First-principles data

SevenNet-l3i5 (machine-learned potential) predicts that BaCdGaPt₂ (I4̄m2, tetragonal) has an elastic constant C44 of 19.98 GPa, a Poisson's ratio (Hill average) of 0.401, a longitudinal speed of sound in a polycrystal of 3.054 km/s, a transverse speed of sound in a polycrystal of 1.239 km/s and an elastic Debye temperature of 146.4 K.
DFT-PBEsol predicts that Sn5C3 (I-42m) has an elastic constant C44 of 69.77 GPa, a Poisson's ratio (Hill average) of 0.268, a Vickers hardness (empirical estimate) of 7.758 GPa, a longitudinal speed of sound in a polycrystal of 4.940 km/s, a transverse speed of sound in a polycrystal of 2.782 km/s and an elastic Debye temperature of 341.3 K.
DFT-PBEsol predicts that Mn₃Si (Pm3̄n, cubic) has an elastic constant C44 of 102.8 GPa, a largest spin moment on one atom of 0.540 μB, a Poisson's ratio (Hill average) of 0.314, a longitudinal speed of sound in a polycrystal of 7.488 km/s, a transverse speed of sound in a polycrystal of 3.901 km/s and an elastic Debye temperature of 591.4 K. Measurements on Mn3Si (DO3, Fm-3m) find an ordered moment of 1.7 μB (for Mn, B site, neutron diffraction).
PET-OMat-S (machine-learned potential) gives Al₃PdSi₂Y₃ (P6̄2m, hexagonal) an elastic constant C44 of 80.24 GPa, a Poisson's ratio (Hill average) of 0.227, a longitudinal speed of sound in a polycrystal of 6.040 km/s, a transverse speed of sound in a polycrystal of 3.591 km/s and an elastic Debye temperature of 439.6 K.
DFT-PBEsol gives GeNi₃Zn₃ (R3̄m, rhombohedral) an elastic constant C44 of 42.24 GPa, a Poisson's ratio (Hill average) of 0.358, a longitudinal speed of sound in a polycrystal of 5.070 km/s, a transverse speed of sound in a polycrystal of 2.385 km/s and an elastic Debye temperature of 341.3 K.
DFT-PBEsol predicts that In₂Ir (Fm3̄m, cubic) has an elastic constant C44 of 36.11 GPa, a Drude plasma energy (mean over directions) of 6.840 eV, a resistivity times mean free path, ρλ (mean over directions) of 9.694 10⁻¹⁶ Ω m², a Poisson's ratio (Hill average) of 0.368, a longitudinal speed of sound in a polycrystal of 3.894 km/s and a transverse speed of sound in a polycrystal of 1.777 km/s.
PET-OMAD-S (machine-learned potential) gives CaHMgP (P4/nmm, tetragonal) an elastic constant C44 of 32.97 GPa, a Poisson's ratio (Hill average) of 0.233, a longitudinal speed of sound in a polycrystal of 5.983 km/s, a transverse speed of sound in a polycrystal of 3.529 km/s and an elastic Debye temperature of 454.9 K.
SevenNet-l3i5 (machine-learned potential) gives FeZn5 (R32) (remark: not the ground state) an elastic constant C44 of 27.75 GPa, a Poisson's ratio (Hill average) of 0.377, a longitudinal speed of sound in a polycrystal of 4.190 km/s, a transverse speed of sound in a polycrystal of 1.863 km/s and an elastic Debye temperature of 259.6 K.